Calculated properties

bare β-Si3N4(0001), surface N atom (bonded to 2 Si, and to Zr of the adsorbate; 0.3 Å below the adsorbate-free surface's top heavy atom; one of 3 alike) beside intact adsorbed ZrCl4, coverage 0.67 per nm² | HSE06 ΔSCF on r²SCAN+rVV10 geometries (remark: its lab check passed, but had no case like this; the surface is metastable, as it has a lower form) | N 1s BE (vs. E_vac of the adsorbate-free surface, one-point calibration to experiment): 402.33 eV | N 1s chemical shift referenced to the substrate's own N 1s line: -0.33 eV